When yttrium on the hafnium site in ferroelectric orthorhombic hafnium(IV) oxide (charge 0, spin 1/2, about C1 symmetry, nucleus: Hf with 7 O at 2.02 to 2.22 Å, 2.2 Å from the atom with the most spin) is calculated with HSE06 (remark: a lower, rearranged state exists; the defect's images may have set the spin's place; the electron may be partly the host's own; the isotropic part lacks core polarization), the ¹⁷⁷Hf principal hyperfine coupling constant (smallest in magnitude) is -21.1 MHz, the principal component of A(¹⁷⁷Hf) with the second-largest magnitude is -22.5 MHz and the largest-magnitude principal value of the ¹⁷⁷Hf hyperfine tensor is -24.1 MHz.
When iridium at an interstitial site in quartz (silicon(IV) oxide) (P3$_{2}$21) (charge 0, spin 1/2, about C1 symmetry, nucleus: Si with 4 O at 1.64 to 2.03 Å and 1 Ir at 2.25 Å, 2.25 Å from the atom with the most spin) is calculated with HSE06 (remark: the isotropic part lacks core polarization), the isotropic hyperfine interaction with the ²⁹Si nucleus is 34.3 MHz and the ²⁹Si dipolar hyperfine coupling T (A∥ = a$_{iso}$ + 2T) is 0.82 MHz.